Task: estimate the r2SCAN+rVV10 on r2SCAN geometries result for (001) cleavage through a layer of substitutional Hf on Mo sites in molybdenum disilicide (MoSi2) (I4/mmm) (C11b structure, 2.44 Hf per nm² or 1 per 4 primitive cells of the plane, neutral cell, cut between atomic planes 1.33 Å apart, with Si outermost on both sides) (remark: not checked against measurements).
Answer: change in relaxed work of separation per Hf atom (bulk-to-surface segregation energy, negative if embrittling) -1.52 eV, relative change in relaxed work of separation with respect to the pure crystal -10.9 % and energy per unit cross-sectional area to cleave into two relaxed surfaces 4.88 J/m^2